Simulation summary

r²SCAN run on rhombohedral RbNbCl6 in No. 166, (11-20) surface, slab thickness = 19.2 Å finished: CBM depth below vacuum = 5.32 eV